Calculations on a top Al atom (originally bonded to 3 O and 3 F) carrying 1 CH3 (the surface has 1 F fewer) on fluorine-passivated α-Al<sub>2</sub>O<sub>3</sub>(0001) with 15.3 fluorine atoms per nm² (cell area 1.37 nm²) with r2SCAN+rVV10 yield a q<sub>Bader</sub>(Al) of 2.58 e, a Σq_Bader over the ligands of -0.76 e, an outward displacement of the Al atom of 0.06 Å, a shortest Al-surface bond distance, d<sub>min</sub> of 1.77 Å and a no. of Al-surface bonds left of 5.